DFT results

Q: What does RPBE on r2SCAN+rVV10 geometries give for one Mo atom adsorbed on 6% biaxially tensile-strained free-standing pristine monolayer 1H-WSe₂ (remark: the same calculation in r2SCAN+rVV10 missed its lab check)?
A: The binding energy at the most stable site, relative to the free atom (positive = bound) is 3.44 eV.

Q: What does RPBE on r2SCAN+rVV10 geometries give for one Zr atom on free-standing monolayer 1T-PtSe2 with one Se vacancy in the upper face (remark: the same calculation in r2SCAN+rVV10 missed its lab check; a lower state that displaces an atom of the sheet isn't counted)?
A: The binding energy at the most stable site, relative to the free atom (positive = bound) is 6.51 eV and the energy of the lowest-energy site referenced to the adatom on the pristine sheet is -3.22 eV.

Q: What does r2SCAN+rVV10 on rev-vdW-DF2 geometries give for one Pd atom on free-standing monolayer 1H-TaS2 with O in place of one S of the upper face (remark: this method missed its lab check; noisy, as this method makes the sheet falsely magnetic)?
A: The binding energy at the most stable site, relative to the free atom (positive = bound) is 3.25 eV, the saddle-point energy for passing through, measured from the free-atom limit is -0.36 eV, the energy of the lowest-energy site referenced to the adatom on the pristine sheet is -0.11 eV and the energy change from an adatom on the pristine sheet to the transition state for crossing the sheet is 2.78 eV.

Q: What does rev-vdW-DF2 on r2SCAN+rVV10 geometries give for single K atom on freestanding 1T-ZrS₂ monolayer with one S vacancy in the top S layer (remark: the same calculation in r2SCAN+rVV10 missed its lab check)?
A: The binding energy at the most stable site, relative to the free atom (positive = bound) is 2.68 eV, the saddle-point energy for passing through, measured from the free-atom limit is 1.18 eV, the energy of the lowest-energy site referenced to the adatom on the pristine sheet is 0.15 eV and the energy change from an adatom on the pristine sheet to the transition state for crossing the sheet is 4.01 eV.

Q: What does RPBE on r2SCAN+rVV10 geometries give for single Li atom on free-standing monolayer 1H-MoS₂ with one S of the top layer substituted by O (remark: the same calculation in r2SCAN+rVV10 missed its lab check)?
A: The binding energy at the most stable site, relative to the free atom (positive = bound) is 1.79 eV, the saddle-point energy for passing through, measured from the free-atom limit is 3.20 eV, the energy of the lowest-energy site referenced to the adatom on the pristine sheet is -0.39 eV and the energy change from an adatom on the pristine sheet to the transition state for crossing the sheet is 4.61 eV.

Q: What does HSE06+rVV10 on r2SCAN+rVV10 geometries give for a single Ru adatom on free-standing monolayer h-BN containing a B monovacancy with its 3 edge atoms substituted by O (remark: the same calculation in r2SCAN+rVV10 missed its lab check)?
A: The binding energy at the most stable site, relative to the free atom (positive = bound) is 0.57 eV, the saddle-point energy for passing through, measured from the free-atom limit is 1.90 eV, the energy of the lowest-energy site referenced to the adatom on the pristine sheet is 0.23 eV and the energy change from an adatom on the pristine sheet to the transition state for crossing the sheet is 2.70 eV.

Q: What does r2SCAN+rVV10 give for single W adatom on a free-standing pristine 1H-MoTe₂ monolayer (remark: this method missed its lab check)?
A: The binding energy at the most stable site, relative to the free atom (positive = bound) is 5.65 eV, the saddle-point energy for passing through, measured from the free-atom limit is -1.28 eV, the adsorption energy at the most stable site relative to bulk W, negative if more stable than the bulk is 2.71 eV and the energy of the penetration transition state referenced to bulk W is 7.08 eV.

Task: estimate the HSE06+rVV10 on r2SCAN+rVV10 geometries result for one Li atom on a free-standing pristine ZrS₂ monolayer with the octahedral 1T structure (remark: the same calculation in r2SCAN+rVV10 missed its lab check).
Answer: binding energy at the most stable site, relative to the free atom (positive = bound) 2.95 eV

Q: What does rev-vdW-DF2 on r2SCAN+rVV10 geometries give for single Fe adatom on a free-standing pristine 1H-MoTe₂ monolayer (remark: the same calculation in r2SCAN+rVV10 missed its lab check)?
A: The binding energy at the most stable site, relative to the free atom (positive = bound) is 3.73 eV and the saddle-point energy for passing through, measured from the free-atom limit is -0.67 eV.

Q: What does HSE06+rVV10 on r2SCAN+rVV10 geometries give for Mo adatom on a free-standing 1H-MoS₂ monolayer with a V_S2 column vacancy (top and bottom S of the same column missing) (remark: the same calculation in r2SCAN+rVV10 missed its lab check)?
A: The binding energy at the most stable site, relative to the free atom (positive = bound) is 3.79 eV, the saddle-point energy for passing through, measured from the free-atom limit is -1.17 eV, the energy of the lowest-energy site referenced to the adatom on the pristine sheet is -2.58 eV and the energy change from an adatom on the pristine sheet to the transition state for crossing the sheet is 0.04 eV.

Task: estimate the HSE06+rVV10 on r2SCAN+rVV10 geometries result for single Al atom on freestanding 1T-HfSe₂ monolayer with one Se vacancy in the top Se layer (remark: the same calculation in r2SCAN+rVV10 missed its lab check).
Answer: binding energy at the most stable site, relative to the free atom (positive = bound) 2.66 eV, saddle-point energy for passing through, measured from the free-atom limit -0.93 eV, energy of the lowest-energy site referenced to the adatom on the pristine sheet -0.33 eV and energy change from an adatom on the pristine sheet to the transition state for crossing the sheet 1.39 eV

Q: What does RPBE on r2SCAN+rVV10 geometries give for lone niobium atom on a free-standing one-layer h-BN membrane with a 21.8° pentagon/heptagon tilt grain boundary of the B-B bonded type (remark: the same calculation in r2SCAN+rVV10 missed its lab check)?
A: The binding energy at the most stable site, relative to the free atom (positive = bound) is 1.02 eV, the saddle-point energy for passing through, measured from the free-atom limit is 1.34 eV, the energy of the lowest-energy site referenced to the adatom on the pristine sheet is -0.56 eV and the energy change from an adatom on the pristine sheet to the transition state for crossing the sheet is 1.80 eV.

Q: What does PBEsol on rescaled r2SCAN geometries give for a pair of substitutional zirconium (replacing copper) and interstitial oxygen atoms in Cu (space group No. 225) (periodic simulation cell of 108 sites) (remark: not checked against measurements)?
A: The binding energy Eb in the most energetically favorable arrangement identified (positive values indicate attraction) is 1.131 eV.

Task: estimate the PBEsol on rescaled r2SCAN geometries result for the interstitial-interstitial N–O complex in Mo (space group No. 229) (separated by 2.59 Å, 1 host atom adjacent to both, 6 Mo around N, 4 Mo around O, 108-site supercell) (remark: not checked against measurements; the interaction reaches far, so further shells and periodic images may matter).
Answer: E_bind (> 0 attractive, < 0 repulsive) 0.096 eV

Q: What does RPBE on r2SCAN+rVV10 geometries give for single K atom on freestanding 1T-HfSe₂ monolayer with one Se vacancy in the top Se layer (remark: the same calculation in r2SCAN+rVV10 missed its lab check; a site away from the opening is lower)?
A: The binding energy at the most stable site, relative to the free atom (positive = bound) is 1.95 eV and the energy of the lowest-energy site referenced to the adatom on the pristine sheet is 0.24 eV.

Q: What does rev-vdW-DF2 on r2SCAN+rVV10 geometries give for one Hf atom on suspended single-layer 1H-MoS₂ containing one Mo vacancy (remark: the same calculation in r2SCAN+rVV10 missed its lab check)?
A: The binding energy at the most stable site, relative to the free atom (positive = bound) is 13.78 eV and the energy of the lowest-energy site referenced to the adatom on the pristine sheet is -11.17 eV.